Compound	Space group	Method	Result
IrCaF<sub>6</sub>	C2/m	r²SCAN+rVV10	effective density of valence states at 300 K 2.4e+21 per cm³; distance to the next valence band of its spin 0.17 eV
RaGdCl5	C2/c	r²SCAN+rVV10	effective density of valence states at 300 K 2.9e+19 per cm³; distance to the next valence band of its spin 0.28 eV; distance to the valence top of the other spin 0.05 eV
Rb<sub>2</sub>LiCmBr<sub>6</sub>	Fm-3m	r²SCAN+rVV10	effective density of valence states at 300 K 5.5e+20 per cm³; distance to the next valence band of its spin 0.00 eV; distance to the valence top of the other spin 0.10 eV
GdNa<sub>3</sub>I<sub>2</sub>Br<sub>4</sub>	C2	r²SCAN+rVV10	effective density of valence states at 300 K 1.1e+20 per cm³; distance to the next valence band of its spin 0.36 eV; distance to the valence top of the other spin 0.05 eV